First-principles data

compound, space group, functional, starting DFT (r2SCAN) gap for G0W0 [eV]
Ti2LiNaH2F12, C2/c, derived from DFT (r2SCAN), 5.20